First-principles data

Within r2SCAN ΔSCF, the H-C pair (H_i–C_S) in molybdenite (moly disulfide) in No. 194 (2H polytype, at the measured lattice, charge -1, atom: Mo with 1 C at 2.11 Å and 5 S at 2.40 to 2.41 Å, 2.1 Å from the defect) (remark: such values missed their lab check, which had only other elements) is found to have a binding-energy shift of the Mo 3d photoemission peak from its position in the defect-free material of -0.65 eV, an initial-state term of ΔEB(Mo 3d) (defective minus perfect crystal) of -0.69 eV and a core-hole screening component of the molybdenum 3d XPS chemical shift vs. the defect-free crystal of 0.04 eV.